At the DFT-PBEsol level, Ag7PdAl (Imm2, no. 44) shows a D(E) averaged from about 0.4 eV below to about 0.4 eV above EF of 0.288 states/eV per atom and a mixing energy relative to Pd8Al and Ag8Al in the I4/mmm structure of -15.15 meV/atom.
According to HISS, neutral nitrogen in an interstitial position (N_i) in Ba4In2O (P2_1/m, no. 11) (28-atom cell) has a D(E) averaged from about 0.4 eV below to about 0.4 eV above EF of 0.522 states/eV per atom.
According to DFT-r2SCAN, substitutional germanium on the aluminum site (Ge_Al) (site 2 of 2) in AgCu15Al4 (P4/mmm, no. 123) (12.5% Ge) has a D(E) averaged from about 0.4 eV below to about 0.4 eV above EF of 0.268 states/eV per atom.
At the r2SCAN+SOC level, LaCuPdSb2 (Cmme, no. 67) shows a D(E) averaged from about 0.4 eV below to about 0.4 eV above EF of 0.396 states/eV per atom.
According to DFT-PBEsol, MgY2Pd3Al4 (P-4m2) has a D(E) averaged from about 0.4 eV below to about 0.4 eV above EF of 0.594 states/eV per atom.
At the DFT-HSE06 level, a neutral hafnium monovacancy (V_Hf) (site 2 of 2) in ScHf3Ir12 (P4/mmm, no. 123) (32-atom cell) shows a D(E) averaged from about 0.4 eV below to about 0.4 eV above EF of 0.569 states/eV per atom.
At the DFT-PBEsol level, a neutral germanium monovacancy (V_Ge) (site 2 of 6) in Ge2SiC (Pm, no. 6) (24-atom cell) shows a D(E) averaged from about 0.4 eV below to about 0.4 eV above EF of 0.169 states/eV per atom.
According to DFT-PBEsol, a neutral V vacancy in NbV2C2 (R-3m) (35-atom cell) has a D(E) averaged from about 0.4 eV below to about 0.4 eV above EF of 0.535 states/eV per atom.
At the DFT-HSE06 level, Cu substituting for Au in Mg2AuGa2 (C2/m) (1 in 6) shows a D(E) averaged from about 0.4 eV below to about 0.4 eV above EF of 0.262 states/eV per atom.
According to DFT-HSE06, neutral palladium on the zinc site (Pd_Zn) (next to 2 Pd and 10 Zn) in PdZn7 (Fm-3m, no. 225) (32-atom cell) has a D(E) averaged from about 0.4 eV below to about 0.4 eV above EF of 0.193 states/eV per atom.
According to rVV10, a neutral F interstitial in Hf4TaSe5Te5 (P3m1) (45-atom cell) (remark: doubtful: the cells may differ in a second way, such as a distortion that only some of them made, so their differences needn't come from the stated change) has a D(E) averaged from about 0.4 eV below to about 0.4 eV above EF of 0.298 states/eV per atom.
According to DFT-HSE06, substitutional hafnium on the titanium site (Hf_Ti) (next to 4 Co, 4 Mo and 6 Ti) in Ti4MoCo3 (P4/mmm, no. 123) (1 in 16) has a D(E) averaged from about 0.4 eV below to about 0.4 eV above EF of 0.637 states/eV per atom.
According to r2SCAN+SOC, substitutional gallium on the aluminum site (Ga_Al) in Cu7Al (Fm-3m, no. 225) (1 in 4) has a D(E) averaged from about 0.4 eV below to about 0.4 eV above EF of 0.277 states/eV per atom.
According to DFT-PBEsol, substitutional cadmium on the copper site (Cd_Cu) (site 3 of 3) in Cu5Si2S7 (P1, no. 1) (1 in 10) has a D(E) averaged from about 0.4 eV below to about 0.4 eV above EF of 0.347 states/eV per atom.
At the r2SCAN+rVV10 level, substitutional gallium on the aluminum site (Ga_Al) (site 1 of 6) in Ni3CuAl6 (P3m1, no. 156) (16.7% Ga) shows a D(E) averaged from about 0.4 eV below to about 0.4 eV above EF of 0.212 states/eV per atom.
According to HISS, Y2Au2Pb (P42/mnm) has a D(E) averaged from about 0.4 eV below to about 0.4 eV above EF of 0.338 states/eV per atom.